Calculated properties

formula & symmetry & system & functional & volume [Å³ per atom] \\
\hline
InGa5P3Sb3 & P3m1 & -2% equibiaxial strain in (11-20) & PET-MAD-S 1.6 (machine-learned potential) & 24.7 \\
W2MoS5Se & Cm & - & r2SCAN+D3(BJ) & 18.4 \\
CsZnAs & P63/mmc & - & WC & 29.9 \\
HfCoNiSi3 & R3m & +1% biaxial strain in the (0001) plane & PBEsol & 14.5 \\
ordered Ba0.25Ca0.75Se & P4/mmm & at p = 2 GPa & LDA & 26.2 \\
ruthenium monosilicide (RuSi) & P4/nmm & - & PBEsol & 13.0 \\
KTlCu2Cl4 (potassium thallium copper chloride) & I222 & - & MACE-MPA-0 (machine-learned potential) & 29.5 \\
InGaAlSb3 (indium gallium aluminum antimonide) & Cm & - & r2SCANh+SOC & 30.8 \\